Q: What does ωB97M-V/SMD//B3LYP-D4 with no outer waters give for aqueous [Sr(HSO4)(H2O)7]⁺ (square antiprismatic, singlet, ligand bound by 1 sulfuryl O, protonated at sulfuryl O; ligand, in any protonation state: sulfate)?
A: The highest occupied MO energy is -10.526 eV, the E(LUMO) (may correspond to a diffuse state) is 0.285 eV, the solvation energy ΔE<sub>solv</sub> in implicit solvent is -484.5 kJ/mol and the dipole moment (origin at the center of mass) is 29.43 D.

Q: What does ωB97M-V/SMD//B3LYP-D4 with no outer waters give for the aqueous species Au(C<sub>2</sub>H<sub>8</sub>N<sub>2</sub>)<sub>2</sub>³⁺ (square planar, singlet, ligand bound by 4 amine N; ligand, in any protonation state: ethylenediamine)?
A: The highest occupied MO energy is -12.339 eV, the E(LUMO) (may correspond to a diffuse state) is -1.473 eV, the solvation energy ΔE<sub>solv</sub> in implicit solvent is -1790.6 kJ/mol and the dipole moment (origin at the center of mass) is 0.00 D.

Q: What does ωB97M-V/SMD//B3LYP-D4 with no outer waters give for [Fe(C<sub>6</sub>H<sub>5</sub>O<sub>7</sub>)(OH)(H<sub>2</sub>O)<sub>2</sub>]²⁻ dissolved in water (octahedral, quintet, ligand bound by 1 alcohol OH and 2 carboxyl O, protonated at coordinated alcohol O; ligand, in any protonation state: citrate)?
A: The highest occupied MO energy is -7.731 eV, the E(LUMO) (may correspond to a diffuse state) is 0.775 eV, the solvation energy ΔE<sub>solv</sub> in implicit solvent is -843.6 kJ/mol and the dipole moment (origin at the center of mass) is 12.27 D.

Task: estimate the ωB97M-V/SMD//B3LYP-D4 with no outer waters result for the aqueous [Ir(CH<sub>3</sub>N<sub>5</sub>)(OH)(H<sub>2</sub>O)<sub>4</sub>]²⁺ ion (octahedral, singlet, ligand bound by 1 ring N, protonated at ring N; ligand, in any protonation state: 5-aminotetrazolate).
Answer: highest occupied MO energy -9.351 eV, E(LUMO) (may correspond to a diffuse state) 0.377 eV, solvation energy ΔE<sub>solv</sub> in implicit solvent -891.4 kJ/mol and dipole moment (origin at the center of mass) 5.90 D

Task: estimate the ωB97M-V/SMD//B3LYP-D4 with no outer waters result for the [Fe(C<sub>8</sub>H<sub>4</sub>O<sub>4</sub>)(H<sub>2</sub>O)<sub>4</sub>]⁺ cation in water (octahedral, sextet, ligand bound by 2 carboxyl O; ligand, in any protonation state: phthalate).
Answer: highest occupied MO energy -9.583 eV, E(LUMO) (may correspond to a diffuse state) -1.771 eV, solvation energy ΔE<sub>solv</sub> in implicit solvent -470.8 kJ/mol and dipole moment (origin at the center of mass) 25.49 D

Q: What does ωB97M-V/SMD//B3LYP-D4 with no outer waters give for [WO<sub>2</sub>(C<sub>6</sub>H<sub>4</sub>NO<sub>2</sub>)(OH)<sub>2</sub>]⁻ in aqueous solution (distorted octahedral, singlet, ligand bound by 1 carboxyl O and 1 ring N; ligand, in any protonation state: picolinate)?
A: The highest occupied MO energy is -10.026 eV, the E(LUMO) (may correspond to a diffuse state) is 0.092 eV, the solvation energy ΔE<sub>solv</sub> in implicit solvent is -317.0 kJ/mol and the dipole moment (origin at the center of mass) is 17.35 D.

Q: What does ωB97M-V/SMD//B3LYP-D4 with no outer waters give for aqueous [Ce(C3H2O4)2(H2O)4]⁻ (square antiprismatic, doublet, ligand bound by 4 carboxyl O; ligand, in any protonation state: malonate)?
A: The highest occupied MO energy is -8.351 eV, the E(LUMO) (may correspond to a diffuse state) is 0.499 eV, the solvation energy ΔE<sub>solv</sub> in implicit solvent is -482.4 kJ/mol and the dipole moment (origin at the center of mass) is 25.69 D.

Task: estimate the ωB97M-V/SMD//B3LYP-D4 with no outer waters result for aqueous [Co(C3H4N2)2(OH)(H2O)3]⁺ (octahedral, quartet, ligand bound by 2 ring N, protonated at ring N ×2; ligand, in any protonation state: pyrazole).
Answer: highest occupied MO energy -9.222 eV, E(LUMO) (may correspond to a diffuse state) 0.557 eV, solvation energy ΔE<sub>solv</sub> in implicit solvent -263.0 kJ/mol and dipole moment (origin at the center of mass) 5.80 D